HfNi2Te3 in C2/m, (001) surface, 14.2 Å film by PBEsol+DMFT → largest long-lived d-shell local moment in the paramagnetic state 0.309 μ_B, max. instantaneous d moment 1.017 μ_B, ratio of the quasiparticle effective mass to the band mass 1.732
Hf4VC5, (001)-cut slab, about 11 Å thick ({100} on the underlying cubic axes), with B for the outermost C by PBEsol+DMFT → largest long-lived d-shell local moment in the paramagnetic state 0.101 μ_B, max. instantaneous d moment 1.744 μ_B, ratio of the quasiparticle effective mass to the band mass 1.036
B2 cobalt monosilicide by PBEsol+DMFT → largest long-lived d-shell local moment in the paramagnetic state 0.256 μ_B, max. instantaneous d moment 1.310 μ_B
Sr2PdNi3As4 in P-4m2, substitutional Sb on the As site (Sb_{As}) (site 3 of 3), 25% Sb by PBEsol+DMFT → largest long-lived d-shell local moment in the paramagnetic state 0.185 μ_B, max. instantaneous d moment 1.007 μ_B